First-principles data

With r²SCAN (on a learned potential's structure, mesh ang: 48), we obtain for the Cu Σ5(210) STGB a grain boundary formation energy of 1.00 J/m².
Calculations on a Σ13(320) molybdenum grain boundary with r2SCAN yield a grain boundary formation energy of 1.956 J/m², an excess free volume of 0.224 Å and a specific resistance γR of 0.661 fΩ m².
With r2SCAN, we obtain for an intergranular boundary parallel to (11-21) in Ru a grain boundary formation energy of 1.019 J/m², an excess free volume of 0.0537 Å and a specific resistance γR of 0.409 fΩ m².